First-principles data

| crystal | case | functional | remark | pre-modification mean ICOHP of intact back bonds to Ru for lifted surface Ru coordinated by 6 added F [eV] | average back-bond ICOHP after modification (intact bonds to Ru only, lifted surface Ru coordinated to 6 added F) [eV] |
|---|---|---|---|---|---|
| initially bare Ru(10-10), after adsorbing 26.2 F per nm² | 0.92 nm² cell | r2SCAN+rVV10 | a rebuilt layer, which a real surface needn't reach; from a provisional projection; its electronic state is in doubt; r2SCAN+rVV10's magnetism here may be an artefact | -1.46 | -0.07 |